AlFe3Si5Ta3 (No. 71) | r2SCAN | shear modulus G: 128 GPa | E-modulus: 317 GPa
In3Zr (No. 139) | r2SCAN | shear modulus G: 50 GPa | E-modulus: 124 GPa
Cd31Se32Ti (No. 221) | r2SCAN | shear modulus G: 33 GPa | E-modulus: 85 GPa
Ga7InO12 (No. 2) | r2SCAN | shear modulus G: 75 GPa | E-modulus: 196 GPa
B4Mn2Ta (No. 71) | r2SCAN | shear modulus G: 217 GPa | E-modulus: 510 GPa
CaCu4Ge4HfY (No. 44) | r2SCAN | shear modulus G: 71 GPa | E-modulus: 175 GPa
Cu16La15O48Sc (No. 146) | r2SCAN+U | shear modulus G: 80 GPa | E-modulus: 207 GPa
Ba3O26Si4Ta6 (No. 189) | r2SCAN | shear modulus G: 83 GPa | E-modulus: 199 GPa